Compound, System, Theory, Remark, "Sample-to-sample standard deviation of the sum of the lowest formation energy and the long-range migration barrier, charge state +2 [eV]"
O vacancy in a-InGaZnO4 (quench rate 270 K/ps), "EF − E_CBM = 0, Δμ = 0 with respect to ½O2", DD-PBE0, a learned potential made the glass; not checked against measurements, 0.21